| Crystal | Space group | Functional | Volume [Å³ per atom] |
|---|---|---|---|
| CdPtCl6 | R-3, #148 | SevenNet-l3i5 (machine-learned potential) | 23 |